PBEsol ΔSCF on r²SCAN+rVV10 geometries gives a surface Co atom (bonded to 9 Co, and to C of the adsorbate; 0.1 Å above the adsorbate-free surface's top heavy atom; one of 3 alike) beside reacted AlMe2Cl (split into CH3Al (on Co), CH3 (on Co) and Cl (on Co)) on clean Co(0001) surface (surface coverage 1.19 nm⁻²) (remark: its lab check passed, but had no case like this; its calibration, in a metal, may not carry over; other products may be lower; about the mean of a spin-split line) a core-level Co 2p3/2 binding energy (from the Fermi level, calibrated to one measured line) of 778.22 eV.

PBEsol ΔSCF on r²SCAN+rVV10 geometries predicts that a surface Co atom (bonded to 7 Si, and to Mo of the adsorbate; 0.6 Å below the adsorbate-free surface's top heavy atom) beside reacted Mo(CO)6 (split into C5MoO5 (on Co and Si) and CO (on Co)) on clean CoSi<sub>2</sub>(111) with the surface stacking sequence Si/Co/Si (surface coverage 0.91 nm⁻²) (remark: its lab check passed, but had no case like this; its calibration, in a metal, may not carry over; other products may be lower) has a core-level Co 2p3/2 binding energy (from the Fermi level, calibrated to one measured line) of 778.41 eV.